Crystal; Space group; System; Theory; Phonon frequency below which 50% of the heat is carried for a grain size of 100 nm [1/cm]; Phonon frequency below which 90% of the heat is carried for a grain size of 100 nm [1/cm]
CuHfMnS₄; Imma; at 300 K; r2SCAN; 48; 162
Er₂O₄SeSi; Pbcm; at 600 K; r2SCAN; 68; 384
MgO₂V; R3̄m; at 600 K; r2SCAN+U; 191; 391
BrCsI₂; Pnma; at 300 K; r2SCAN+rVV10; 21; 52
LiCo5S8; F-43m; at 300 K; r2SCAN; 83; 177
ordered ZrSe₁.₅S₀.₅; Pmn2₁; at 600 K; r2SCAN+rVV10; 52; 122
Mg₂N₈Si₅; Cc; at 300 K; r2SCAN; 114; 448
As₄Ba₂CaIn₂; C2/m; at 300 K; r2SCAN+rVV10; 43; 104
BaY2Si2O7F2; P-1; at 600 K; r2SCAN; 59; 335
Cu₂HgO₄; I4₁/a; at 600 K; r2SCAN; 55; 316
CaMgO₇P₂; P1̄; at 600 K; r2SCAN; 104; 585
BaLa2S4; Pnma; at 600 K; r2SCAN+rVV10; 47; 111
hexagonal Gd2O2S; P-3m1; at 600 K; r2SCAN; 83; 172
Mg₃MnS₄; P2/c; at 600 K; r2SCAN; 86; 260
AgSc₅Se₈; F4̄3m; at 300 K; r2SCAN+rVV10; 40; 134
Mg₃Ni₅O₈; R3̄m; at 300 K; r2SCAN+U; 134; 322
Ca₄Cl₆O; P6₃mc; at 300 K; r2SCAN; 51; 206
Ag₂AlGaO₄; P3̄m1; at 600 K; r2SCAN; 129; 369
AsNiO₆Sb; P3̄1c; at 300 K; r2SCAN+U; 109; 284
Ba₃O₉Ta₂Zn; P3̄m1; at 600 K; r2SCAN; 99; 365
AlCuP₂Se₆; R3; at 300 K; r2SCAN+rVV10; 44; 87
SbScSe₃; P2₁/m; at 600 K; r2SCAN+rVV10; 42; 108
MnS₁₄Sn₂Y₆; P3; at 300 K; r2SCAN; 40; 126
alpha-CrPO4-type Co₂FeO₁₂P₃Sr; -; at 600 K; r2SCAN+U; 73; 429